compound, symmetry, method, volume [Å³/atom]
Bi2Po2Te, R-3m, r2SCAN+rVV10, 36